Simulation summary

At the PBEsol ΔSCF on r2SCAN+rVV10 geometries level, a surface O atom (bonded to Si, and to Hf of the adsorbate; 0.2 Å below the adsorbate-free surface's top heavy atom; one of 3 alike) beside the adsorbed product of the step O-H* + (O)2Hf(NEtMe)2* → (O)3Hf(NEtMe)* + HNEtMe (earlier: Hf(NEtMe)4 binds at O-H and loses NEtMe as HNEtMe, then the grafted group loses NEtMe as HNEtMe to another O-H) on a-SiO2 functionalized with OH at 4.1 groups/nm² (surface concentration Γ = 0.69 nm⁻²) (remark: its lab check passed, but had no case like this; one small patch, and a learned potential made the glass; the surface is metastable, as it has a lower form; the product may have lower forms) shows an O 1s binding energy (referenced to the vacuum level of the adsorbate-free surface, calibrated to one measured line) of 537.02 eV and an oxygen 1s core-electron binding energy shift (ΔCEBE) from the same level in the substrate of -1.14 eV.